First-principles data

hydroxylated α-cristobalite SiO₂(101) (single silanols, 4.9 OH/nm²), band of the antisymmetric deformation of CH3 bonded to Ga (4 modes per cell) at the reacting site after the step O-H* + GaMe3 → O-GaMe2* + CH4, computational cell 1.6 nm² in area
functional: rev-vdW-DF2
remark: not checked against measurements; the product may have lower forms
infrared intensity per cell for polarization perpendicular to the surface: 4.0 km/mol

(2×1)-reconstructed Si(100) surface with each dimer atom capped by a single H, band of the antisymmetric C-H stretch of CH2 bonded to C and N (one mode per cell) at the reacting site after the step Si-H* + Hf(NEtMe)4 → Si-Hf(NEtMe)3* + HNEtMe, computational cell 1.2 nm² in area
functional: rev-vdW-DF2
remark: not checked against measurements; the product may have lower forms
infrared intensity per cell for polarization perpendicular to the surface: 5.5 km/mol

β-Si₃N₄(0001) surface terminated with 6.0 NH₂ and 6.0 NH per nm², band of the N-H stretch of weakly hydrogen-bonded NH2 bonded to Si (one mode per cell) at the reacting site after the step N-HfCl3* + NH3 → N-HfCl2(NH2)* + HCl (earlier: HfCl4 binds at N-H and loses Cl as HCl), computational cell 1.5 nm² in area
functional: rev-vdW-DF2
remark: not checked against measurements; the product may have lower forms
infrared intensity per cell for polarization perpendicular to the surface: 10 km/mol